{"compound": "amorphous In-Zn mixed oxide with a molar In-to-Zn ratio of 1:5", "system": "O atom (bonded to 4 Zn; 3.46 Å from the defect) at an O vacancy holding two H (charge +2; as one H on metal and a hydroxyl; the missing O was bonded to 4 Zn; nearest metals Zn at 1.7 Å, Zn at 2.0 Å, Zn at 2.2 Å, Zn at 2.6 Å and In at 3.1 Å)", "method": "r²SCAN", "remark": "such values missed their lab check; a learned potential made the glass; includes a lasting rearrangement of the glass", "¹⁷O quadrupolar coupling constant C_Q [MHz]": -1.18, "quadrupolar asymmetry parameter ηQ": 0.49}